Simulation summary

[r²SCAN on r²SCAN+rVV10 geometries] pristine Rh(111), N atom (in NH; bonded to H, and to 3 Rh of the surface) of the adsorbed product of the step NH2* → NH* + H* (earlier: NH2 is adsorbed alone), adsorbed at a surface density of 1.01 × 10¹⁴ per cm² (remark: the product may have lower forms): Bader charge of N (ground state) = -0.96 e, Bader charge of N (with the core hole, counting its charge) = -1.08 e, adsorbate's gain of Bader electrons with the core hole (which overstates the charge transfer) = 0.94
[PBEsol on r²SCAN geometries] (100) surface of molybdenum, initially bare, with 5.1 nitrogen atoms added per square nanometer, recoil ejection of Mo from the surface, Mo pushed directly away from the surface along its normal, 9 Mo-Mo and 2 Mo-N bonds holding it, 0.44 Å beneath the uppermost atom, 0.79 nm² cell at 0 K (remark: the same calculation in r2SCAN missed its lab check on differences between elements' cohesive energies): frozen-atom removal energy (to take neutral Mo far away with every atom frozen) = 9.21 eV
[r²SCAN+rVV10] wurtzite AlN in which Ti replaces 8.33% of the cations and C replaces 8.33% of the anions, zero pressure, single Al44Ti4C4N44 SQS realization, uniform (no nucleation or domain walls) switching through the layered hexagonal structure (remark: this method missed its lab check; real films switch at far lower fields): intrinsic coercive field from the path's steepest slope (forward) = 24.1 MV/cm, intrinsic coercive field from the path's steepest slope (backward) = 22.8 MV/cm
[r2SCAN] amorphous phase of In-Ga-Zn-O with 1:1:4 cation stoichiometry, O atom (bonded to 2 In and 2 Zn; 3.92 Å from the defect) at interstitial H (charge +1; as a hydroxyl; nearest metals Zn at 2.4 Å, Zn at 2.5 Å, Zn at 2.5 Å, Zn at 2.7 Å and In at 3.2 Å) (remark: such values missed their lab check; a learned potential made the glass): quadrupole coupling C_Q of ¹⁷O = -1.36 MHz, field-gradient asymmetry η = 0.57
[harmonic transition-state theory on r²SCAN+rVV10//rev-vdW-DF2] reaction RuCl* → Ru* + Cl* on Ru/Si-terminated CsCl-type RuSi(110) precovered with 14.4 Si per nm², slab area 0.97 × 10⁻¹⁴ cm² per cell (remark: the same calculation in rev-vdW-DF2 missed its lab check on clean surfaces' barriers; the surface itself rearranges): log10 of the backward rate constant in s⁻¹ (300 °C, per site at unit coverages) = 9.9
[r²SCAN ΔSCF] amorphous In-Zn oxide (In:Zn = 2:1), In atom (with a share of the trapped electrons; neighbours O at 2.12, 2.13, 2.16 and 2.47 Å; nearest metal In at 3.07 Å; 1.64 Å from the defect) at an O vacancy (charge 0; the missing O was bonded to 3 In; nearest metals In at 1.6 Å, In at 2.0 Å, In at 2.1 Å, Zn at 3.6 Å and Zn at 3.6 Å) (remark: not checked against measurements; a learned potential made the glass): core-level In 3d binding-energy shift (relative to its element's mean in the defect-free film) = -0.21 eV
[HSE06] N_O near the a-HfO2/a-InGa3Zn2O8 interface, layer: amorphous HfO2, distance from interface 1: 1.9 Å, bonded atoms: 3 Hf + 1 Zn (remark: one site in one model; a metastable level; includes a wider rearrangement of the stack; this method missed its lab check; includes rebonding): vertical level above valence band of amorphous InGa3Zn2O8 (charge +2 to +1) = 3.86 eV, relaxation energy after the vertical transition (charge +2 to +1) = 1.69 eV, vertical level above valence band of amorphous InGa3Zn2O8 (charge +1 to +2) = 0.60 eV, relaxation energy after the vertical transition (charge +1 to +2) = 1.57 eV, mass-weighted displacement ΔQ between the charge states (+2/+1) = 9.9 amu^½ Å
[r²SCAN+rVV10] hydroxylated (101) face of α-cristobalite SiO2 with 4.9 OH nm⁻² present as single silanols, gain peak (mostly the bend of OH bonded to Hf and Si) in the infrared difference spectrum (after less before, reacting groups only, field normal to the surface, 20 cm-1 line width) of the step O-HfCl3* + MeOH → O-HfCl2(OMe)* + HCl (earlier: HfCl4 binds at O-H and loses Cl as HCl), computational cell 1.6 nm² in area (remark: such values missed their lab check in r2SCAN+rVV10; the product may have lower forms): harmonic wavenumber = 1058 cm-1